Computed values

vdW-DF2 run on MgTiCo6C2 (#123), -2% axial strain in the [100] direction (remark: doubtful: the average over energy may be far from the value at the Fermi level itself, and can even change the other way) finished: DOS near E_F (about ±0.2 eV) = 0.435 states/eV per atom
DFT-PBEsol run on Sc2InAl2N5 (#166) finished: Debye temperature derived from elastic moduli = 802.3 K